Mn5SiC2 (Cmcm) was studied in r2SCAN, where its ΔH_f equals -0.14 eV/atom.

Ti2AuZn (I4/mmm) was studied in r2SCAN, where its ΔH_f equals -0.37 eV/atom.

Within r2SCAN+rVV10, TlMn2Cr2O8 (Cmcm) is found to have a ΔH_f of -2.00 eV/atom.

Within r2SCAN, AuAl (Pnma) is found to have a ΔH_f of -0.41 eV/atom. Measurements on AuAl (phase not stated) find a formation enthalpy of -18.5 kcal/mol (298 K).